r²SCAN+rVV10 gives the reaction Mo(MeCp)(CO)2(NO) → Mo(MeCp)(CO)(NO)* + CO* (Mo(MeCp)(CO)2(NO) = dicarbonyl(methylcyclopentadienyl)(nitrosyl)molybdenum) at a full inhibitor layer of acetic acid (bound by AcOH → C2H3O2* + ½ H2; 7.4 per nm²), less one molecule per cell, on clean W(110) surface (simulation cell cross-section 1.48 nm²) (remark: other bonds change too; the inhibitors move aside, over an unknown barrier) a Bader charge of the reacting W atom at the transition state of 0.51 e, a Bader charge of the reacting Mo atom at the transition state of 1.73 e and a Bader charge of the reacting C atom at the transition state of 0.24 e. r²SCAN+rVV10 predicts that the band of the Si-Cl stretch of Cl bonded to Si (mixed with the motion of the slab's own bonds; the lower in wavenumber of 2 such; 7 modes per cell) on Si(100)-(2×1) with the dangling bond of each dimer atom saturated by Cl (supercell cross-section 1.2 nm²) has a harmonic wavenumber (intensity-weighted mean) of 549 cm-1.